Calculated properties

## WMo2Re2S10, nanosheet
AM05 results
electron affinity: 4.3 eV

## MoS2, nanosheet, isotropic in-plane strain of +1.6%
revPBE results
electron affinity: 4.3 eV

## CrCl3, nanosheet, cell parameters taken from CrBr3
DFT-PBE results
electron affinity: 5.1 eV

## WV2MoO10, nanosheet, isotropic in-plane strain of -0.5%
rev-vdW-DF2 results
electron affinity: 5.7 eV

## SnSb2Te4, nanosheet, isotropic in-plane strain of +0.75%
HSE06@PBE results
electron affinity: 4.2 eV